crystal; space group; system; functional; remark; substitution energy [eV]
MgGaAlSe2Te2; P1; Sb substituting for Se (site 1 of 2), 1 in 10; HSE06 hybrid DFT; -; 2.28
MgCd2SeTe2; Imm2; In substituting for Cd (next to 2 Se and 2 Te), 1 in 10; PET-OMAD-S (machine-learned potential); -; 0.45
Pt5Pd3; R-3m; Cu_Pd, 1 of 12 replaced; DFT (PBEsol); -; -0.32
Cd3Hg4STe6; P1; Zn substituting for Hg (site 2 of 4), 1 in 8; HSE06 hybrid DFT; doubtful: it includes the strain energy of another functional's geometry; -0.67
monoclinic BaBiO3; C2/m; Mo_Bi (site 1 of 2), 1 of 6 replaced; r2SCAN meta-GGA; doubtful: it includes the strain energy of another functional's geometry; -4.62
Na2AgPbCl6; R3; S_Cl (site 2 of 2), 1 of 24 replaced; DFT-LDA; doubtful: it includes the strain energy of another functional's geometry; 2.19
6R-TaSe2; -; Ba_Ta (site 2 of 2), 1 of 8 replaced; DFT-LDA; doubtful: it includes the strain energy of another functional's geometry; 2.42
RbK2Mn2F7; I4/mmm; Al substituting for Mn, 1 in 4; r2SCAN meta-GGA; not the ground state; -0.17
In6P3As2Sb; P1; Te_As, 1 of 6 replaced; HSE06 hybrid DFT; doubtful; 0.79
Mg3Y3PtSi2; P31m; Zn_Si, 1 of 12 replaced; MS0; doubtful: it includes the strain energy of another functional's geometry; 1.18
ZrMo3S5Te3; P3m1; As_S (site 4 of 5), 1 of 20 replaced; rVV10; -; 2.14
LaScNiS3; P21/m; P substituting for S (4-fold site), 1 in 12; mBEEF; doubtful: it includes the strain energy of another functional's geometry; 0.78
CaB4O7; Pmn21; Sb substituting for Ca, 1 in 4; HSE06 hybrid DFT; -; 7.83
SC16 gallium arsenide; -; Br incorporated on the As sublattice, 1 out of 16; PET-OMat-S+D3(BJ) (machine-learned potential); -; -0.02
CaLaPt4In2; P-6m2; Fe_Pt (next to 3 Ca, 3 In, 1 La and 4 Pt), 1 of 16 replaced; MACE-MPA-0 (machine-learned potential); -; 1.81
Sr3In7Ga4; P-1; Hg_In (5-fold site), 1 of 14 replaced; r2SCAN meta-GGA; -; 0.02